Computed values

Compound; Space group; System; Theory; Result
Ru; No. 194; Cl-N complex (off-center substitutional Cl at the Ru site, interstitial N), 96-site supercell, pair separation 4.41 Å, 1 common host neighbor, Cl coordinated by 4 Ru and N by 5 Ru; r2SCAN; "change in the relaxation volume on pairing -1.2 Å³; largest displacement of a host atom 0.53 Å; Bader charge of Cl -0.50 e; shortest Cl-Ru distance 2.30 Å; displacement of Cl off the lattice site 0.53 Å; Bader charge of N -1.01 e"
nickel monoaluminide; Pm-3m; defect complex of Mn_Al with off-centre C_Ni, isostructural with CsCl, 108 sites per supercell, pair at 1.90 Å with a nominal site separation of 2.48 Å, coordination shells sharing 3 host atoms, 1 nickel and 3 aluminum atoms around the carbon; r2SCAN; "change in the relaxation volume on pairing -1.2 Å³; largest displacement of a host atom 0.24 Å; Bader charge of Mn 0.67 e; shortest Mn-Ni distance 2.53 Å; displacement of Mn off the lattice site 0.11 Å; Bader charge of C -2.07 e"
molybdenum; Im-3m; complex of off-centre F_Mo with one N interstitial, supercell: 108 sites, separation: 2.51 Å, shared host neighbors: none, Mo neighbors: 5 for F, 5 for N; r2SCAN; "change in the relaxation volume on pairing -5.1 Å³; largest displacement of a host atom 0.24 Å; Bader charge of F -0.79 e; shortest F-Mo distance 2.13 Å; displacement of F off the lattice site 1.14 Å; Bader charge of N -1.37 e"